At the PBEsol level, Pd2Cu2Zn3Sn2 (No. 166) shows a magnetization M of 0.0 μB per atom.
According to r2SCAN, TlInS2 (thallium indium disulfide) (No. 166) has a magnetization M of 0.0 μB per atom.